Computed values

Within HSE, CoP<sub>2</sub>O<sub>7</sub> in P-1, No. 2 is found to have a computed bandgap of 2.29 eV. Within r²SCAN, Fe<sub>3</sub>Ir<sub>2</sub>Pt in P4/mmm, No. 123 is found to have a G of 111 GPa, an elastic modulus of 288 GPa, a Poisson ratio (ν) of 0.30, a density of 15.3 g/cc, a bulk modulus B of 236 GPa and an elastic anisotropy index Aᵁ of 1.0. Within r²SCAN, MnPd<sub>6</sub>As in P4/mmm, No. 123 is found to have a plasma energy of 3.91 eV, a v<sub>F</sub>,rms of 3.90 ×10⁵ m/s, a ρ<sub>0</sub> × λ of 15.0 ×10⁻¹⁶ Ω m², a lowest plasma frequency ω<sub>p</sub> of 3.76 eV, a maximum Drude plasma frequency of 4.19 eV and a ρ × λ (best axis) of 13.3 ×10⁻¹⁶ Ω m². Cs<sub>2</sub>NaVSe<sub>4</sub> in P2<sub>1</sub>/m, No. 11 was studied in HSE, where its computed minimum direct band gap equals 2.16 eV and its computed electronic band gap E<sub>g</sub> with SOC included equals 2.08 eV.